compound & symmetry & method & result \\
\hline
Cs$_{2}$CdH$_{2}$Br$_{6}$ & C2/m & r²SCAN+rVV10 & enthalpy of formation -1.1 eV atom⁻¹ \\
Cu$_{2}$AlSe$_{3}$ & Cc & r²SCAN & enthalpy of formation -0.6 eV atom⁻¹ \\
Cu$_{2}$NiSn$_{3}$S$_{8}$ & R$\bar{3}$m & r²SCAN shifted to the HSE06 gap & calculated energy difference ΔE (absorption onset minus band gap) 0.23 eV; energy at which direct absorption first reaches 10 per micrometre 2.19 eV; direct contribution to the absorption coefficient at 589 nm 8.1 per μm; theoretical maximum power conversion efficiency of a 0.5 μm thick solar cell from direct absorption 25.6 % \\
ThPd$_{5}$Cu$_{2}$ & I4/mmm & r²SCAN & bare Drude plasma energy 2.60 eV; smallest principal Drude plasma energy ħω_p 2.47 eV; position of the lowest plasmon resonance 10.00 eV; −ε$_{1}$/ε$_{2}$ at 633 nm 0.01; solar absorptivity of the opaque material 42 %; visible light transmission (VLT) through a 10 nm film 20 % \\